Calculations on intermetallic CoCuPd8 [Cmmm, #65] with DFT (PBEsol) (remark: without LO-TO splitting) yield a highest zone-center phonon frequency of 239 cm⁻¹.
With r2SCAN meta-GGA, we obtain for Sr5Se4Te [Immm] (remark: without LO-TO splitting) a highest zone-center phonon frequency of 176 cm⁻¹.